| compound | case | theory | remark | result |
|---|---|---|---|---|
| CNH₂ adspecies on the Si termination of NbSi₂(101̄2) | - | r²SCAN+rVV10//rev-vdW-DF2 | the same calculation in rev-vdW-DF2 missed its lab check; the surface itself rearranges | formation energy relative to CH₄(g), NH₃(g) and H₂(g) 1.41 eV |
| amorphous SiO₂ surface with an OH density of 4.1 nm⁻² | reaction O-H* + Ru(acac)2(CO)2 → O-Ru(acac)(CO)2* + Hacac (Ru(acac)2(CO)2 = bis(acetylacetonato)dicarbonylruthenium) at a full inhibitor layer of (dimethylamino)trimethylsilane (bound by SiMe3(NMe2) + H* → SiC3H9* + C2H7N; 2.8 per nm²), less one molecule per cell,, 1.45 nm² cell | ωB97M-V//r²SCAN+rVV10 | not checked against measurements; one patch of a glass that a learned potential made; the slab has a lower form | reaction energy with the products still adsorbed, referenced to the separated reactants -0.30 eV; overall reaction energy, separated reactants to separated products 0.77 eV |
| single Li atom inserted into an amorphous SiCN:H network with 39 at.% H | mean over cells' lowest sites | HSE06 on r²SCAN geometries | not checked against measurements; the glass is a bond-switching model; charge or spin leaves the guest in some cells | E(1+/0) - E_VBM 3.40 eV |
| amorphous ternary oxide containing gallium and zinc in a mole ratio of 5 to 1 | O atom (bonded to 2 Ga; 3.70 Å from the defect) at an O vacancy (charge +2; the missing O was bonded to 1 Ga and 2 Zn; nearest metals Ga at 2.3 Å, Zn at 2.9 Å, Ga at 2.9 Å, Zn at 2.9 Å and Ga at 3.3 Å) | r²SCAN | such values missed their lab check; a learned potential made the glass | ¹⁷O QCC (C_Q) 5.28 MHz; electric field gradient asymmetry parameter 0.69 |
| Cl atom elimination from WSCl₃ upon gas-phase electron capture to leave the WSCl₂⁻ anion | - | CCSD(T)//ωB97X-D3(BJ) | not checked against measurements; some of this molecule's thresholds have a large triples correction; a ground state's spin is unsure | 0 K thermochemical threshold energy 1.66 eV |
| bare Mo(110) | S atom (bonded to H and C, and to 2 Mo of the surface) of intact adsorbed BuSH, coverage 0.89 per nm² | r²SCAN ΔSCF on r²SCAN+rVV10 geometries | its lab check passed, but had no case like this; at best metastable, as a reacted form is lower | S 2p3/2 binding energy (referenced to the Fermi level, calibrated to one measured line) 164.00 eV |
| amorphous InGaZnO_x (In/Ga/Zn molar ratio 5/1/6) | O atom (bonded to 2 In and 2 Zn; to 2 In and 1 Zn without the defect; 3.82 Å from the defect) at an O vacancy holding one H (charge -1; as H on metal; the missing O was bonded to 2 In and 2 Zn; nearest metals In at 1.6 Å, In at 1.9 Å, In at 2.5 Å, Zn at 2.5 Å and Zn at 2.8 Å) | HSE06 on r²SCAN geometries | such values missed their lab check; a learned potential made the glass; it may ionize in a larger cell; metals trap two of the electrons, and in HSE06 such forms are almost never as stable as charge +1; includes a lasting rearrangement of the glass | ¹⁷O QCC (C_Q) 2.29 MHz |
| shorted TiN/PbTiO₃/TiN ferroelectric capacitor (tetragonal P4mm film, all layers (001)-oriented) | 16 cation planes thick, ending in TiO2 below and PbO above, rock-salt TiN strained to fit the film, abrupt single-domain model, at the top electrode | PBEsol on r²SCAN+rVV10 geometries | the same calculation in r2SCAN+rVV10 missed its lab check; the electrode is strained by up to 8.1%; sensitive to the k-mesh; carriers spilled into the film in r2SCAN+rVV10, so barriers and fields reflect a pinned band edge, not the interface; includes any change in the interface's bonding | electron barrier change ΔΦn upon polarization switching (away from the electrode minus toward it) 0.12 eV |
| amorphous Ga₂O₃ (a-Ga₂O₃) | Ga atom (bonded to 4 O at 1.82 to 1.94 Å), defect-free, quenched sample 1 | r²SCAN with semicore states | such values missed their lab check; a learned potential made the glass | C_Q (e²qQ/h) of ⁷¹Ga 17.7 MHz |
| amorphous InGaZnO4 of low density (5.24 g/cm³) | O atom (neighbours Ga at 1.84 Å (which has 4 O), Ga at 1.88 Å (3 O), In at 2.07 Å (5 O); 2.97 Å from the defect) at an O vacancy (charge 0; the missing O was bonded to 1 In, 1 Ga and 1 Zn; nearest metals Ga at 1.5 Å, Zn at 1.7 Å, In at 2.3 Å, Zn at 3.0 Å and Zn at 3.2 Å) | LAK on r²SCAN geometries | such values missed their lab check; a learned potential made the glass; the structure isn't a minimum in HSE06 | ¹⁷O QCC (C_Q) 4.96 MHz; electric field gradient asymmetry parameter 0.36 |
| an adatom of Cl on free-standing monolayer 1T-SnSe2 | - | rev-vdW-DF2 | a carrier spreads over the cell; its spin or shape changed in this method; not checked against measurements | binding energy of the free neutral atom to the sheet (positive if bound) 1.37 eV |
| single gas-phase pair of neutral Pd and Sb atoms | lowest electronic state found, the interaction energy over the bare nuclei's repulsion | scalar-relativistic r²SCAN | not checked against measurements | screening function χ at an internuclear separation of 0.8 Å 0.0154; screening function χ at an internuclear separation of 0.9 Å 0.0109; screening function χ at an internuclear separation of 1 Å 0.00780; screening function χ at an internuclear separation of 1.1 Å 0.00558; screening function χ at an internuclear separation of 1.2 Å 0.00392; screening function χ at an internuclear separation of 1.3 Å 0.00268 |
| Ir(211): cyclo[CCCH₂CH₂CCH(O)CH₂CH₂]* → cyclo[CCCH₂CH₂CH(O)CCHCH₂]* + H* | - | optB88-vdW//rev-vdW-DF2 | the same calculation in rev-vdW-DF2 missed its lab check | activation barrier relative to the adsorbed reactant 0.55 eV |
| single gas-phase pair of neutral Sr and Pt atoms | lowest electronic state found, relative to the separate atoms | scalar-relativistic Hartree-Fock | not checked against measurements | interaction energy at a separation of 0.8 Å 645.6 eV; interaction energy at a separation of 0.9 Å 392.9 eV; interaction energy at a separation of 1 Å 241.7 eV |
| an O dangling bond (backed by one Hf) with F in place of the O near the interface of amorphous HfO2 on monolayer WS2 | 2.0 Å into the amorphous HfO2 from interface 1 | r²SCAN+rVV10 | one site in one model; not checked against measurements | passivation reaction energy (negative if exothermic) exchanging atoms with F2 molecules and O2 molecules (Fermi level at mid-gap of monolayer WS2) -2.87 eV |
| reaction acac* → CH3C(O)CHC(CH2)O* + H* on Si-terminated NiSi2(111) | acac: acetylacetonate | optB88-vdW//rev-vdW-DF2 | not checked against measurements | reaction energy with each species adsorbed separately -0.05 eV |
| NH3 adsorbed on Ru(0001) precovered with 1.3 chd per nm² | 1.59 nm² cell, chd: 1,3-cyclohexadiene | rev-vdW-DF2 | this method missed its lab check on clean surfaces; the search may have missed a lower arrangement of the layer | adsorption energy ΔE_ads (exothermic negative) -1.00 eV |
| gas-phase reaction ZnMe(NHEt) → ZnMe + NHEt | - | a collision-limit estimate on ωB97M(2)//PBE0-D3(BJ) | not checked against measurements | common logarithm of an upper bound on the high-pressure-limit rate constant in s⁻¹ at 200 °C -18.5; common logarithm of an upper bound on the high-pressure-limit rate constant in s⁻¹ at 300 °C -12.1; common logarithm of an upper bound on the high-pressure-limit rate constant in s⁻¹ at 400 °C -7.6 |
| Ge(111) with a full monolayer of H, one bound to each top Ge atom | surface Ge atom (bonded to H and 3 Ge; level with the surface's top heavy atom; one of 9 alike) | r²SCAN+rVV10 | - | Ge-H bond distance 1.54 angstrom; interatomic distance between bonded Ge atoms 2.44 angstrom |
| a single Cu adatom on bare cubic TaN(100), distorted | unreacted with the surface | GGA-PBEsol | the same calculation in r2SCAN+rVV10 missed its lab check; a soft, vacancy-free slab, unlike the real crystal | adatom binding energy Eb, free-atom reference (positive = bound) 2.39 eV |
| O₂(ads) on the mixed Sc–Si termination of ScSi(010) (unit cell edges c < a < b) | - | rev-vdW-DF2 | the program warned about an electronic state | zero-point energy change on adsorption (ΔZPE) 0.04 eV; adsorbate net charge from Bader charge analysis -1.25 e; work function change upon adsorption at one adsorbate per 1.16 nm² 0.76 eV; highest-frequency harmonic mode of the adsorbate 899 cm⁻¹ |
| dissociation of Si(O)H(OH)⁻ into SiH(OH)⁻ and O in the gas phase | - | ωB97M-V//ωB97X-D3(BJ) | not checked against measurements | ΔE_diss(0 K) 6.45 eV |
| aqueous cleavage of the Si-Si bond of SiH2-SiH2 in the ring SiH2(SiH2)3 (a cluster model of amorphous silicon) by HF | 3 further explicit waters, etchant at 1 mol/L, associative path | LC-ωPBE-D3(BJ)/SMD//B3LYP-D4 | this method missed its lab check | relative free energy of the product complex (PC) at 25 °C, with the sum of the isolated reactants set to zero -91.3 kJ mol⁻¹ |
| amorphous ternary oxide containing indium and zinc in a mole ratio of 1 to 1 | In atom (neighbours O at 2.07, 2.09, 2.10 and 2.23 Å; H at 1.95 Å; nearest metal In at 3.11 Å; 1.95 Å from the defect) at interstitial H (charge -1; as H on metal; nearest metals In at 2.0 Å, In at 2.0 Å, Zn at 2.8 Å, In at 2.9 Å and In at 3.8 Å) | LAK ΔSCF on r²SCAN geometries | not checked against measurements; a learned potential made the glass; usually not the lowest form at this charge; without the cell's charged background, about 0.2 eV higher per unit of positive charge | In 3d chemical shift in binding energy, referenced to the average of all In sites in the defect-free film -0.08 eV |